Crystal; Symmetry; System; Theory; Result
Ba4Mo2SO7; C2/m; -; HSE06; electronic DOS in a window of about ±0.4 eV centered on the Fermi energy 0.259 states/eV per atom
NbMoS4; P-3m1; lattice fixed to that of NbMoSe4; r2SCAN; electronic DOS in a window of about ±0.4 eV centered on the Fermi energy 0.383 states/eV per atom
Hf2TiPd2Ni2Sb4; Pm; -; SCAN; electronic DOS in a window of about ±0.4 eV centered on the Fermi energy 0.374 states/eV per atom
KRbLiHgF6; P4/nmm; -; r2SCAN; "electronic DOS in a window of about ±0.4 eV centered on the Fermi energy 0.454 states/eV per atom; total energy with respect to the F-43m-ordered phase -1.524 meV per atom"
VMoAlGe3; Cm; lattice fixed to that of VMoSiGe3; TASK; electronic DOS in a window of about ±0.4 eV centered on the Fermi energy 0.429 states/eV per atom
Co8Al; I4/mmm; ferromagnetic (001) planes stacked antiferromagnetically; PBEsol; "electronic DOS in a window of about ±0.4 eV centered on the Fermi energy 2.096 states/eV per atom; max. atomic spin moment ms 0.000 μ_B; total energy with respect to the ferromagnetically initialised solution 130.3 meV per Co atom"
Hf4NbFe5; P4/mmm; spins ferromagnetic; LDA (VWN); "electronic DOS in a window of about ±0.4 eV centered on the Fermi energy 0.755 states/eV per atom; spin polarization around the Fermi energy 16.48 %; max. atomic spin moment ms 0.504 μ_B"
ScCoBC; Pmm2; -; r²SCAN+rVV10; electronic DOS in a window of about ±0.4 eV centered on the Fermi energy 0.513 states/eV per atom